Crystal; System; Functional; Remark; Vacuum level at the polarization's positive face minus that at its negative face [eV]
isolated slab with 6 metal-atom layers built from bulk ferroelectric Pca21 HfO2 in the (001) orientation; polar axis c, at -3% biaxial strain, with 1 × (OH⁻ added on the positive face and H⁺ added on the negative face) per 25 Å² cell; r2SCAN on r2SCAN+rVV10 geometries; "not checked against measurements; sensitive to the arrangement of H"; -0.60
isolated slab with 8 metal-atom layers built from bulk ferroelectric Pca21 ZrO2 in the (011) orientation; polar axis c, with 2 × (OH⁻ added on the positive face and H⁺ added on the negative face) per 38 Å² cell; HSE06 on r2SCAN+rVV10 geometries; "not checked against measurements; sensitive to the arrangement of H"; 0.62
isolated slab with 8 metal-atom layers built from bulk ferroelectric Pca21 Hf0.5Zr0.5O2 in the (101) orientation; polar axis c, Hf and Zr in alternate planes, with 1 H2O taken up on each face per 37 Å² cell; LDA on r2SCAN+rVV10 geometries; "not checked against measurements; it may have no barrier to the lower form; sensitive to the arrangement of H; only metastable"; -1.69